Computed values

* zinc-blende GaAs, Si–Si defect pair (Si<sub>As</sub>–Si<sub>Ga</sub>), net charge 0 e: DFT (r2SCAN) (remark: such values missed their lab check, which had only other elements; one k-point can split like atoms by about 0.3 eV) initial-state E<sub>B</sub>(defective) − E<sub>B</sub>(pristine) for Ga 2p, averaged over 3 atoms 3.0 Å from the defect center -0.38 eV, initial-state E<sub>B</sub>(defective) − E<sub>B</sub>(pristine) for Ga 2p, averaged over 6 atoms 4.2 Å from the defect center 0.09 eV, Ga 2p XPS binding energy shift from the pristine host (initial-state approximation, one atom 5.0 Å away from the defect center) 0.11 eV, Ga 2p XPS binding energy shift from the pristine host (initial-state approximation, one atom 5.1 Å away from the defect center) 0.11 eV
* wurtzite GaN (P6<sub>3</sub>mc), As–Li defect pair (As<sub>N</sub>–Li<sub>Ga</sub>), net charge 0 e: DFT (r2SCAN) (remark: such values missed their lab check, which had only other elements; HSE06 may give another structure) initial-state Ga 2p ΔBE referenced to the defect-free host (1 atom, distance to defect center 3.1 Å, algebraic minimum over 2 nonequivalent sites at that distance) -0.09 eV, mean Ga 2p BE shift vs. defect-free bulk in the initial-state approximation (3 atoms 3.1 Å from the defect centre, higher-valued of 2 groups at this distance) 0.24 eV, initial-state E<sub>B</sub>(defective) − E<sub>B</sub>(pristine) for Ga 2p, averaged over 2 atoms 3.3 Å from the defect center -0.06 eV, Ga 2p XPS binding energy shift from the pristine host (initial-state approximation, one atom 3.4 Å away from the defect center) 0.10 eV, Ga 2p XPS binding energy shift from the pristine host (initial-state approximation, one atom 3.5 Å away from the defect center) 0.05 eV
* beta-Ga2O3 (C2/m), Be on Ga's site next to Ti on Ga's site, charge 0, on the Ga site with 4 O at 1.84 to 1.87 Å and the Ga site with 6 O at 1.94 to 2.08 Å: DFT (r2SCAN) (remark: such values missed their lab check, which had only other elements) Ga 2p XPS binding energy shift from the pristine host (initial-state approximation, one atom 2.6 Å away from the defect center) 0.09 eV, Ga 2p XPS binding energy shift from the pristine host (initial-state approximation, one atom 2.8 Å away from the defect center) 0.22 eV, Ga 2p XPS binding energy shift from the pristine host (initial-state approximation, one atom 3.8 Å away from the defect center) 0.18 eV, Ga 2p XPS binding energy shift from the pristine host (initial-state approximation, one atom 3.9 Å away from the defect center) -0.14 eV, Ga 2p XPS binding energy shift from the pristine host (initial-state approximation, one atom 4.1 Å away from the defect center) -0.06 eV, Ga 2p XPS binding energy shift from the pristine host (initial-state approximation, one atom 4.2 Å away from the defect center) 0.16 eV